Computed values

The reaction Ga-O + HBr → Ga-Br + H-O of one molecule with one Ga-O bond in Ga2O3 with an amorphous structure (at one 2.01 Å bond picked as typical, with the attacked Ga bonded to 6 O, and the leaving O to 3 Ga at angles of 107° and 131° to the bond) was studied in PBE0-D3(BJ) on r²SCAN+rVV10 geometries (remark: a learned potential made the glass), where its computed gap of the cell at Γ (before the molecule comes) equals 4.38 eV.
an isolated Zn adatom on W(211) was studied in r²SCAN+rVV10 (remark: this method missed its lab check on metal adatoms; the program warned about an electronic state; the slab's magnetism may be an artefact), where its adsorption energy from the free atom (negative if bound) equals -2.454 eV.
Within r²SCAN+rVV10, the reaction CCTBA → CO* + C11H10Co2O5* (dissociative adsorption) on pristine Ir(111) surface (1.02 nm² cell) (remark: the saddle may be that of another motion) is found to have a zero-point correction to the activation barrier (from the adsorbed state) of -0.03 eV and a zero-point correction to the transition-state energy (relative to the separated reactants) of -0.04 eV.
The Y_Al-V_Al associate in AlN (charge 0, spin 3/2, about Cs symmetry, nucleus: N with 3 Al at 1.87 to 1.89 Å, with the most spin, mean of 2 alike) was studied in PBEsol on HSE06 geometries, where its isotropic ¹⁴N hyperfine coupling a equals 7.06 MHz, its axial ¹⁴N hyperfine coupling b (A∥ = a + 2b) equals 10.4 MHz, its quadrupole coupling eQVzz/h of ¹⁴N equals 4.49 MHz and its net spin on the atom (in its Voronoi cell) equals 0.704 electrons.
the reaction Me-amd* → CH3NC(CH3)NCH2* + H* on Ni/Si-terminated NiSi(010) (axes b < a < c) (Me-amd: N,N'-dimethylacetamidinate) was studied in r²SCAN+rVV10//rev-vdW-DF2 (remark: the same calculation in rev-vdW-DF2 missed its lab check; the barrier may be too low, as DFT didn't follow the whole path), where its activation barrier from the adsorbed reactant equals 1.19 eV.
The band of the Si-O stretch of OH bonded to Si (mixed with the bend of OH bonded to Si; motion of the slab's own bonds; the lower in wavenumber of 2 such; 2 modes per cell) at the reacting site before the step O-H* + Hf(NMe2)4 → O-Hf(NMe2)3* + HNMe2 on Si0.5Ge0.5(100) bearing OH at the Si end and H at the Ge end of each dimer, zigzagging along the dimer row (1.2 nm² cell) was studied in r²SCAN+rVV10 (remark: one random arrangement of the alloy), where its harmonic wavenumber (intensity-weighted mean) equals 804 cm-1.
Phosphorus trapped by the silicon vacancy in orthorhombic TiSi (space group Pnma) (P next to 2 Si and 7 Ti) was studied in r²SCAN, where its vibrational energy ħω of P in the fixed host (lowest of three modes) equals 37 meV, its vibrational energy ħω of P in the fixed host (middle of three modes) equals 39 meV and its vibrational energy ħω of P in the fixed host (highest of three modes) equals 41 meV.
Within RPBE//r²SCAN+rVV10, the reaction HI(g) → I(surface) + 1/2 H2(g) on originally adsorbate-free Si(111) in the (2×2) adatom/rest-atom reconstruction, with 10.4 I nm⁻² added by adsorption (1.53 nm² cell) (remark: r2SCAN+rVV10 missed its lab check on metals; a rebuilt layer, which a real surface needn't reach) is found to have a mean reaction energy (from zero up to this coverage) of -0.74 eV.
Within HSE06 on r²SCAN geometries, 4H-SiC (P63mc) with Bi on 1.56% of the C sites (7.6×10²⁰ cm⁻³) (periodic array of neutral dopants, site beside 4 Si (hexagonal), at the undoped r2SCAN lattice, site symmetry 3m, no spin-orbit coupling) (remark: not checked against measurements; another form is close in energy, and other methods may prefer it) is found to have a shift of the conduction band edge on doping (aligned at the host's cores) of -0.101 eV, a spectral weight kept by the conduction band edge of 85 % and a share of the conduction band edge on Bi of 2.1 %.
Within r²SCAN, Se on Si's site near the interface of pseudomorphic Si0.75Ge0.25 on Si(001) (2.1 Å into the Si0.75Ge0.25 from interface 1, at a site bonded to 4 Si) (remark: one site in one model; the same calculation in HSE06 missed its lab check) is found to have a transition level above valence band of Si0.75Ge0.25 (+2/+1) of 0.02 eV and a transition level above valence band of Si0.75Ge0.25 (+1/0) of 0.36 eV.
An O atom (bonded to 2 Ga and 1 Zn; 3.33 Å from the defect) at interstitial H (charge +1; as a hydroxyl; nearest metals Zn at 2.3 Å, Ga at 2.6 Å, In at 2.6 Å, In at 2.7 Å and Ga at 2.9 Å) in amorphous In-Ga-Zn oxide (In:Ga:Zn = 2:3:1) was studied in r²SCAN (remark: not checked against measurements; a learned potential made the glass; without the cell's charged background, about 0.2 eV higher per unit of positive charge; with the core hole its sign may differ), where its initial-state O 1s binding-energy shift (relative to its element's mean in the defect-free film) equals -0.03 eV and its initial-state O 1s binding-energy shift (relative to the same atom without the defect) equals 0.11 eV.
the bimolecular gas-phase insertion step SiF2 + WOF4 → WO(SiF3)F3 was studied in ωB97M-V//ωB97X-D3(BJ) (remark: this method missed its lab check on activation energies), where its activation enthalpy at 298 K (from separated reactants, singlet path) equals -2.1 kJ/mol.
Within optB86b-vdW on r²SCAN geometries, vacancy-mediated gallium diffusion in cubic Mo3Al (space group Pm-3n) (starting from Ga on Mo's site and a vacancy of Mo, whose lowest pair has Ga moved to Al's site) (remark: not checked against measurements; an upper bound; activation energies built on it missed their lab check) is found to have a migration barrier (in all three dimensions) of 3.23 eV and a top of the highest hop in which the guest moves (above the lowest guest-vacancy pair) of 1.97 eV.
SiCl4(ads) → SiCl3(ads) + Cl(ads) on tetragonal MoSi2(112) (Si termination, Si precoverage 16.9 nm⁻²) (1.24 nm² cell) was studied in harmonic transition-state theory on rev-vdW-DF2 (remark: this method missed its lab check on clean surfaces' barriers; the surface itself rearranges; the layer rearranges into a lower form than its reference; the layer has a lower arrangement that the search missed; counts from the reactant's rearranged layer; DFT didn't follow the whole path; may be too fast, as any rise to the separated fragments isn't counted), where its log10 of the forward rate constant in s⁻¹ (200 °C) equals 8.1, its log10 of the forward rate constant in s⁻¹ (300 °C) equals 8.8 and its log10 of the forward rate constant in s⁻¹ (400 °C) equals 9.3.
Within r²SCAN+rVV10, the reaction Mg-O + NH3 → Mg-NH2 + H-O of one molecule with one Mg-O bond in CaMgSi2O6 with an amorphous structure (at one 2.1 Å bond picked for a low transition state, with the attacked Mg bonded to 5 O, and the leaving O to 1 Si, 2 Mg and 1 Ca at angles of 94°, 96° and 163° to the bond) (remark: a learned potential made the glass; other bonds change too) is found to have a zero-point correction to the energy of the molecule beside the bond before it reacts (relative to the free gas and the empty glass) of 0.15 eV, a zero-point correction to the transition-state energy (relative to the free gas and the empty glass) of 0.02 eV and a zero-point correction to the reaction energy (from the free gas and the empty glass) of 0.05 eV.
The Ga_Ti-V_O associate in rutile (TiO2) (charge 0, spin 1/2, about C1 symmetry, nucleus: Ga with 5 O at 1.83 to 1.95 Å, part of the defect, 7.3 Å from the atom with the most spin) was studied in HSE06 (remark: the defect's images may have set the spin's place; the isotropic part lacks core polarization), where its isotropic ⁶⁹Ga hyperfine coupling a equals 0.38 MHz and its axial ⁶⁹Ga hyperfine coupling b (A∥ = a + 2b) equals -0.03 MHz.
An O atom (in C6MoO5; bonded to C, and to Ti of the surface) of reacted Mo(CO)6 (split into C6MoO5 (on Si and Ti) and O (on Si and Ti)) on clean (001) face of TiSi2 in the C54 structure (coverage 0.64 per nm²) was studied in r²SCAN+rVV10 (remark: the thin slab distorts; the surface is metastable, as it has a lower form; other products may be lower), where its bond length O-C equals 1.18 Å, its bond length O-Ti (to the surface) equals 2.26 Å and its height above the adsorbate-free surface's top heavy atom equals 2.3 Å.
Within r²SCAN+rVV10, the reaction Sn-O + CH3OH → Sn-OCH3 + H-O of one molecule with one Sn-O bond in amorphous SnO2 (at one 2.28 Å bond picked as typical, with the attacked Sn bonded to 6 O, and the leaving O to 3 Sn at angles of 100° and 136° to the bond) (remark: this method missed its lab check on reaction energies; a learned potential made the glass; other bonds change too; the search is unsure in glasses with a metal; the molecule falls apart with no barrier) is found to have a free energy of reaction (each gas at 1 bar, 25 °C) of 4.17 eV, a free energy of reaction (each gas at 1 bar, 400 °C) of 4.99 eV and a free energy of reaction (each gas at 1 bar, 900 °C) of 6.06 eV.
A Si atom (bonded to 1 H at 1.48 Å, 1 N at 1.80 Å and 2 Si at 2.41 to 2.47 Å; bonded to the added H; 0.5 Å into the Si from the interface) at interstitial H (charge -1; 1.0 Å into the Si from the interface) in a stack of Si3N4 film on the Si(001) substrate was studied in r²SCAN ΔSCF on HSE06 geometries (remark: atoms' shifts narrowly missed their lab check; one small model of the interface; the frozen core made Si's shifts 12% too large in test molecules), where its core-level Si 2p binding-energy shift (relative to the same atom without the defect) equals -0.21 eV.
Within HSE06-D3(BJ)//r²SCAN+rVV10, the etch step (*O)3SiF + HF(g) → (*O)2SiF2 + *OH (HF breaking the Si-O back bond; biaxially strained by +2%) on α-cristobalite SiO2(101) slab terminated by 4.9 single Si–OH groups per nm² of surface (1.70 nm² cell) (remark: not checked against measurements) is found to have an adsorption energy before reaction (negative if bound) of -0.71 eV, a reaction energy (from the separated reactants to the product) of -0.03 eV and a reaction energy (from the separated reactants to the product, at the best site found) of -0.29 eV.
Within r²SCAN+rVV10, non-polar orthorhombic (Pbcn) HfO2 with Sn on 6.25% of the cation sites (clamped to the polar phase's (001) plane at -2% biaxial strain, in its own lowest orientation, one quasi-random Hf30Sn2O64 cell) (remark: not checked against measurements) is found to have a shortest edge of the pseudocubic cell of 4.915 Å, a middle edge of the pseudocubic cell of 5.130 Å and a longest edge of the pseudocubic cell of 5.721 Å.
Within rev-vdW-DF2, an ordered monolayer of the thiol C7H8S (R-SH → RS* + ½ H2, R = benzyl) on clean tantalum (110) surface (remark: not checked against measurements; a small difference, which magnifies errors; at one density or more, a packing with broken molecules is lower, so the layer may not last) is found to have a reaction energy per added molecule (on going from 4.35 to 5.21 per nm², negative if favourable) of -1.6 eV.
Within PBEsol on r²SCAN+rVV10 geometries, a polar Pca2_1 HfO2(111) slab between the (0001) faces of two ruthenium electrodes shorted together (6 cation planes thick, hcp Ru strained to fit the film, abrupt single-domain model, polarization counted from cubic fluorite, with 1/2 O added for each outermost cation at its top interface, at the bottom electrode) (remark: the same calculation in r2SCAN+rVV10 missed its lab check; includes any change in the interface's bonding) is found to have a change in the electron barrier on polarization switching (pointing away from the electrode minus toward it) of -0.10 eV.
nitrogen on the oxygen site near the interface of a-Al2O3 on a-InGa3Zn2O8 (1.8 Å into the amorphous Al2O3 from interface 1, at a site bonded to 2 Al + 1 Ga) was studied in HISS (remark: one site in one model; includes a wider rearrangement of the stack; not converged with the cell's size; the same calculation in HSE06 missed its lab check), where its transition level above valence band of amorphous InGa3Zn2O8 (+3/+2) equals 1.58 eV.
Within r²SCAN, a S_O center in ordered Hf0.5Zr0.5O2 (space group Pc) (on the O site with 2 Hf + 1 Zr neighbours at a mean 2.11 Å, net spin 0 μB at charge +4 and 1 μB at charge +3, in a metastable form at charge +4) (remark: it has rearranged away from the named sites; one charge is never the lowest (negative U)) is found to have a mass-weighted displacement ΔQ between the charge states (+4/+3) of 3.66 amu^½ Å and a largest displacement of an atom between the charge states (+4/+3) of 0.28 Å.
Within TASK, the H-decorated V_O near the interface between SiO2 and the polar GaN surfaces (5.8 Å into the amorphous SiO2 from interface 1, the Ga face, (0001), of GaN against SiO2) (remark: one site in one model; shallow levels aren't counted; the passivant doesn't stay bonded at the defect; the defect moves or rebonds away from this site) is found to have a stable charge with the Fermi level at the VBM of GaN of 3 e and a stable charge with the Fermi level at the CBM of GaN of -1 e.
Within ωB97M-V/SMD//B3LYP-D4, aqueous oxidation of an edge SiH2-Si linkage in an H-terminated 10-atom Si cluster that represents the (100) surface, by H2O2 in the presence of the F⁻ ion (3 further explicit waters, etchant at 1 mol/L, its parts already together, multistep oxidation) (remark: this method missed its lab check) is found to have a Gibbs energy of the reactant complex relative to the separated reactants (25 °C) of 22.4 kJ/mol, a Gibbs energy of the first transition state relative to the separated reactants (Si-O forms and 2 H transfers, 25 °C) of 73.3 kJ/mol, a Gibbs energy of the intermediate relative to the separated reactants (adduct, 25 °C) of 67.9 kJ/mol, a Gibbs energy of the second transition state relative to the separated reactants (Si-O forms, Si-Si breaks, O-O breaks and H transfer, 25 °C) of 97.9 kJ/mol and a Gibbs energy of the product complex relative to the separated reactants (25 °C) of -461.9 kJ/mol.
An ordered monolayer of the sulfonic acid C12H26O3S (R-SO3H → RSO3* + ½ H2, R = dodecyl) on bare (110) surface of NiAl was studied in r²SCAN+rVV10 on rev-vdW-DF2 geometries (remark: not checked against measurements; a small difference, which magnifies errors), where its reaction energy per added molecule (on going from 3.46 to 4.33 per nm², negative if favourable) equals -2.9 eV.
dissociation of adsorbed SiH3Cl into SiH3* and Cl* on Si-terminated CoSi2(111) bearing 3.6 CO per nm² (1.12 nm² cell) was studied in harmonic transition-state theory on r²SCAN+rVV10//rev-vdW-DF2 (remark: the same calculation in rev-vdW-DF2 missed its lab check on clean surfaces' barriers), where its log10 of the forward rate constant in s⁻¹ (200 °C) equals 3.0, its log10 of the forward rate constant in s⁻¹ (300 °C) equals 4.4, its log10 of the forward rate constant in s⁻¹ (400 °C) equals 5.5, its log10 of the backward rate constant in s⁻¹ (300 °C, per site at unit coverages) equals 0.7 and its log10 of the reaction probability per collision from the gas (300 °C, if the layer doesn't block it) equals -7.6.
RhCl(CO)2* + O* → RhCl(CO)* + CO2* on Rh(100) was studied in rev-vdW-DF2 (remark: this method missed its lab check; the saddle is only one stage's, and another may be higher; a lower path, on which other bonds change too, may exist; DFT didn't follow the whole path), where its activation barrier from the separately adsorbed reactants equals 1.31 eV.
An O atom (bonded to 1 In, 1 Ga and 1 Zn at 1.84 to 2.15 Å) in amorphous In-Ga-Zn oxide (In:Ga:Zn = 5:1:6) (defect-free, quenched sample 5) was studied in r²SCAN with semicore states (remark: such values missed their lab check; a learned potential made the glass), where its quadrupole coupling C_Q of ¹⁷O equals 3.36 MHz.
Within r²SCAN, the Si_Ge-Si_Ge associate in quartz-type GeO2 (charge 0, C1 symmetry, local vibrational mode: the 16th highest of 16, in a phonon gap) is found to have a share of the mode's kinetic energy (on an O 1.63 Å from the defect's Si, the highest in share of 4 such) of 0.15, a share of the mode's kinetic energy (on an O 1.63 Å from the defect's Si, the 2nd highest in share of 4 such) of 0.14, a share of the mode's kinetic energy (on an O 1.63 Å from the defect's Si, the 3rd highest in share of 4 such) of 0.12, a share of the mode's kinetic energy (on an O 1.62 Å from the defect's Si, the highest in share of 3 such) of 0.10, a share of the mode's kinetic energy (on an O 1.62 Å from the defect's Si, the 2nd highest in share of 3 such) of 0.09 and a share of the mode's kinetic energy (on an O 1.63 Å from the defect's Si, the 4th highest in share of 4 such) of 0.08.